{"formula": "O16Rh3RuSr8", "sg": "I-4, tetragonal", "xc": "r²SCAN", "ω_p [eV]": 1.52, "Fermi-surface rms average of v_F [×10⁵ m/s]": 2.14, "bulk resistivity × electron mean free path [×10⁻¹⁶ Ω m²]": 53.6, "smallest principal plasma frequency [eV]": 0.08, "largest principal value of ω_p [eV]": 1.86, "product of bulk resistivity and mean free path (ρ_0λ) along the optimal axis [×10⁻¹⁶ Ω m²]": 35.8}
{"formula": "Nb2RhTa", "sg": "P42/mmc, tetragonal", "xc": "r²SCAN", "ω_p [eV]": 3.75, "Fermi-surface rms average of v_F [×10⁵ m/s]": 4.36, "bulk resistivity × electron mean free path [×10⁻¹⁶ Ω m²]": 15.9, "smallest principal plasma frequency [eV]": 3.73, "largest principal value of ω_p [eV]": 3.76, "product of bulk resistivity and mean free path (ρ_0λ) along the optimal axis [×10⁻¹⁶ Ω m²]": 15.4}
{"formula": "Sr3In4", "sg": "Immm", "xc": "r²SCAN", "ω_p [eV]": 3.88, "Fermi-surface rms average of v_F [×10⁵ m/s]": 6.67, "bulk resistivity × electron mean free path [×10⁻¹⁶ Ω m²]": 23.1, "smallest principal plasma frequency [eV]": 1.87, "largest principal value of ω_p [eV]": 5.82, "product of bulk resistivity and mean free path (ρ_0λ) along the optimal axis [×10⁻¹⁶ Ω m²]": 11.1}
{"formula": "La5Ni2", "sg": "C2/c, monoclinic", "xc": "r²SCAN", "ω_p [eV]": 1.85, "Fermi-surface rms average of v_F [×10⁵ m/s]": 1.90, "bulk resistivity × electron mean free path [×10⁻¹⁶ Ω m²]": 29.6, "smallest principal plasma frequency [eV]": 1.71, "largest principal value of ω_p [eV]": 2.00, "product of bulk resistivity and mean free path (ρ_0λ) along the optimal axis [×10⁻¹⁶ Ω m²]": 26.1}
{"formula": "Au4Sb3SnSr2", "sg": "P-4m2, tetragonal", "xc": "r2SCAN+rVV10", "ω_p [eV]": 3.47, "Fermi-surface rms average of v_F [×10⁵ m/s]": 5.90, "bulk resistivity × electron mean free path [×10⁻¹⁶ Ω m²]": 26.3, "smallest principal plasma frequency [eV]": 3.03, "largest principal value of ω_p [eV]": 3.67, "product of bulk resistivity and mean free path (ρ_0λ) along the optimal axis [×10⁻¹⁶ Ω m²]": 24.0}
{"formula": "BaMgZn2Ga", "sg": "Imm2", "xc": "r²SCAN", "ω_p [eV]": 4.43, "Fermi-surface rms average of v_F [×10⁵ m/s]": 5.72, "bulk resistivity × electron mean free path [×10⁻¹⁶ Ω m²]": 16.1, "smallest principal plasma frequency [eV]": 4.05, "largest principal value of ω_p [eV]": 4.96, "product of bulk resistivity and mean free path (ρ_0λ) along the optimal axis [×10⁻¹⁶ Ω m²]": 15.6}
{"formula": "FeMo4V5", "sg": "P4/mmm, tetragonal", "xc": "r²SCAN", "ω_p [eV]": 5.13, "Fermi-surface rms average of v_F [×10⁵ m/s]": 5.05, "bulk resistivity × electron mean free path [×10⁻¹⁶ Ω m²]": 10.3, "smallest principal plasma frequency [eV]": 3.02, "largest principal value of ω_p [eV]": 5.91, "product of bulk resistivity and mean free path (ρ_0λ) along the optimal axis [×10⁻¹⁶ Ω m²]": 7.84}
{"formula": "B2Ir2LaRh", "sg": "Cmmm, orthorhombic", "xc": "r²SCAN", "ω_p [eV]": 4.35, "Fermi-surface rms average of v_F [×10⁵ m/s]": 5.30, "bulk resistivity × electron mean free path [×10⁻¹⁶ Ω m²]": 14.4, "smallest principal plasma frequency [eV]": 3.30, "largest principal value of ω_p [eV]": 5.91, "product of bulk resistivity and mean free path (ρ_0λ) along the optimal axis [×10⁻¹⁶ Ω m²]": 7.87}
{"formula": "Sr2Ir3Sn", "sg": "R-3m", "xc": "r²SCAN", "ω_p [eV]": 3.66, "Fermi-surface rms average of v_F [×10⁵ m/s]": 4.25, "bulk resistivity × electron mean free path [×10⁻¹⁶ Ω m²]": 16.8, "smallest principal plasma frequency [eV]": 3.42, "largest principal value of ω_p [eV]": 4.10, "product of bulk resistivity and mean free path (ρ_0λ) along the optimal axis [×10⁻¹⁶ Ω m²]": 14.9}
{"formula": "YPd2GeSi", "sg": "P4/nmm", "xc": "r²SCAN", "ω_p [eV]": 5.13, "Fermi-surface rms average of v_F [×10⁵ m/s]": 5.88, "bulk resistivity × electron mean free path [×10⁻¹⁶ Ω m²]": 11.6, "smallest principal plasma frequency [eV]": 4.06, "largest principal value of ω_p [eV]": 5.60, "product of bulk resistivity and mean free path (ρ_0λ) along the optimal axis [×10⁻¹⁶ Ω m²]": 9.92}
{"formula": "Hf2Si2Ta", "sg": "P4/mbm, tetragonal", "xc": "r²SCAN", "ω_p [eV]": 3.72, "Fermi-surface rms average of v_F [×10⁵ m/s]": 5.45, "bulk resistivity × electron mean free path [×10⁻¹⁶ Ω m²]": 19.9, "smallest principal plasma frequency [eV]": 3.54, "largest principal value of ω_p [eV]": 3.81, "product of bulk resistivity and mean free path (ρ_0λ) along the optimal axis [×10⁻¹⁶ Ω m²]": 19.4}
{"formula": "As2AuSm", "sg": "Pnma, orthorhombic", "xc": "r²SCAN", "ω_p [eV]": 2.36, "Fermi-surface rms average of v_F [×10⁵ m/s]": 6.47, "bulk resistivity × electron mean free path [×10⁻¹⁶ Ω m²]": 60.7, "smallest principal plasma frequency [eV]": 1.09, "largest principal value of ω_p [eV]": 3.30, "product of bulk resistivity and mean free path (ρ_0λ) along the optimal axis [×10⁻¹⁶ Ω m²]": 33.2}